formula	space group	method	remark	result
Li2CdSiS2Te2	Fmm2	r²SCAN+D3(BJ)	-	hole eff. mass (directional harmonic avg.) 0.629 m₀; highest phonon frequency at q = 0 for the cell used in the calculation 473.1 cm^-1
La2CN2O2	P-3m1	TM	doubtful	hole eff. mass (directional harmonic avg.) 2.052 m₀
CaNaSCl	R3m	LDA	-	hole eff. mass (directional harmonic avg.) 1.195 m₀
MgCdZn2TeS3	Cm	PBEsol	-	hole eff. mass (directional harmonic avg.) 0.347 m₀; G_VRH 21.65 GPa; Young's modulus E in the Hill approximation 57.94 GPa; highest phonon frequency at q = 0 for the cell used in the calculation 327.7 cm^-1; ΔH_mix relative to MgCdZn2S4 (P-42m) and MgCdZn2Te4 (P-42m) 40.87 meV/atom; ν_VRH 0.338
Mo3TeS2Se3	Cm	LDA	-	hole eff. mass (directional harmonic avg.) 0.935 m₀; ΔH_mix relative to MoSSe (Cm) and MoTeSe (Cm) 0.166 meV/atom
B3NP2	Imm2	LDA	-	hole eff. mass (directional harmonic avg.) 0.291 m₀
LaRhTe	F-43m	r²SCAN	-	hole eff. mass (directional harmonic avg.) 0.220 m₀
LiCaTeI	R3m	LDA	doubtful	hole eff. mass (directional harmonic avg.) 1.605 m₀
SrSn2S3	P-3m1	TM	-	hole eff. mass (directional harmonic avg.) 0.237 m₀
NaAlP2S6	C2	rVV10	doubtful	hole eff. mass (directional harmonic avg.) 1.400 m₀
MgCd2ZnTe4	R3m	PBEsol	-	hole eff. mass (directional harmonic avg.) 0.213 m₀; G_VRH 14.79 GPa; Young's modulus E in the Hill approximation 39.64 GPa; elastic stiffness c11 63.76 GPa; elastic stiffness c12 30.32 GPa
Li2Al2SeS3	C2	PBEsol	doubtful	hole eff. mass (directional harmonic avg.) 0.694 m₀